First-principles data

Calculations on the reaction TaHCl4* + H* → TaCl4* + H2* on Al-terminated Al3Ta(110) with rev-vdW-DF2 yield a d(Ta–H) at the transition state for the bond being cleaved of 2.49 Å, a d_TS(H–H) of the forming bond of 0.78 Å, an absolute value of the transition-state imaginary frequency, frozen slab of 379 cm-1, a q_ads(TS), net Bader charge of -1.54 e and an E_ZPE(TS) − E_ZPE(IS) of -0.01 eV.